At the r²SCAN+rVV10 level, a free-standing (110) film of 8 cation layers cut from monoclinic (P21/c) ZrO2 (at +3% biaxial strain, bare) (remark: this method missed its lab check) shows a percent change in the distance between cation planes 1 and 2 with respect to the bulk (counting inward from each surface and averaging the two) of -19.2 %, a percent change in the distance between cation planes 2 and 3 with respect to the bulk (counting inward from each surface and averaging the two) of 8.6 %, a percent change in the distance between cation planes 3 and 4 with respect to the bulk (counting inward from each surface and averaging the two) of -6.8 % and a percent change in the distance between cation planes 4 and 5 with respect to the bulk (counting inward from each surface and averaging the two) of 3.8 %.
According to r²SCAN+rVV10, a free-standing (001) film of 6 cation layers cut from polar orthorhombic (Pca21) HfO2 (polar axis c, 1×2 cell, with 1 × (F⁻ added on the positive face and O replaced by F on the negative face) per 52 Å² cell) (remark: not checked against measurements) has a cation layer 1–2 spacing change vs. bulk (layer 1 at the positive polar face) of -1.9 %, a cation layer 2–3 spacing change vs. bulk (layer 1 at the positive polar face) of 1.7 %, a cation layer 3–4 spacing change vs. bulk (layer 1 at the positive polar face) of 0.6 %, a cation layer 4–5 spacing change vs. bulk (layer 1 at the positive polar face) of 1.5 % and a cation layer 5–6 spacing change vs. bulk (layer 1 at the positive polar face) of 0.6 %.
At the r²SCAN+rVV10 level, a slab model of the antipolar orthorhombic Pbca Hf0.5Zr0.5O2 (100) surface (free-standing, 6 cation layers) (indexing cell: 10.0 × 5.2 × 5.1 Å, cation order: alternating Hf/Zr planes, biaxial strain: -3%, adsorbates: none) (remark: this method missed its lab check; it may have no barrier to the lower form; only metastable) shows a percent change in the distance between cation planes 1 and 2 with respect to the bulk (counting inward from each surface and averaging the two) of 11.1 %, a percent change in the distance between cation planes 2 and 3 with respect to the bulk (counting inward from each surface and averaging the two) of 0.1 % and a percent change in the distance between cation planes 3 and 4 with respect to the bulk (counting inward from each surface and averaging the two) of 0.2 %.